Calculated properties

[r2SCAN+rVV10] GaInTlI3 (010) surface in P21/m, no. 11: γ_surf = 0.26 J m⁻²